Simulation summary

r2SCAN predicts that CaNb4O6 (P4/mmm, tetragonal) has a G-modulus of 99 GPa and an elastic modulus (E) of 255 GPa.
r2SCAN+U gives CuMg2NiO4 (Imma) an energy gain ΔE of the spin-spiral (SS) state vs. the lowest collinear state of 0.9 meV per magnetic atom, a twist rate of the spin spiral of 232 ° per nm, a spin-spiral wavelength λ of 15 Å and a deviation from collinearity of the nearest mutually rotated spins in the spin spiral of 54 degrees.
r2SCAN+rVV10 gives PtSnO4 (Pmma, orthorhombic) (without spin polarization) a formation enthalpy of -1.28 eV/atom.
r2SCAN gives CrSi2N4 (Fd-3m, cubic) a formation enthalpy of -0.77 eV/atom.
r2SCAN predicts that Be8Ni8Cr14UO40 (P2/m, monoclinic) has a crystal density of 5.20 g cm⁻³, an E_compound − E_competing phases of 61 meV/atom and a cohesive energy of the solid of 5.58 eV/atom.
r2SCAN+rVV10 gives ThCu5Sb3 (Pm, monoclinic) a crystal density of 8.84 g cm⁻³, an E_compound − E_competing phases of 41 meV/atom, a cohesive energy of the solid of 4.22 eV/atom and a DOS at the Fermi level of 0.30 per eV per atom.
r2SCAN+rVV10 predicts that SnIrTeSe6 (P312, trigonal) has a formation enthalpy of -0.06 eV/atom.
r2SCAN+rVV10 predicts that Zn2ScSbN4 (Pm) has an average volume per atom of 11.8 Å³/atom.
r2SCAN gives BeTa2O6 (P321) a calculated energy gap of 3.93 eV.
r2SCAN+rVV10 gives AlTa3N6 (C2/m) an average volume per atom of 12.1 Å³/atom.
r2SCAN gives La3V4O12 (P4_2/mmc, tetragonal) an average volume per atom of 11.9 Å³/atom.
r2SCAN+U+rVV10 predicts that Pb4Fe3InO4(BO3)4 (P-1, triclinic) has a G-modulus of 36 GPa and an elastic modulus (E) of 94 GPa.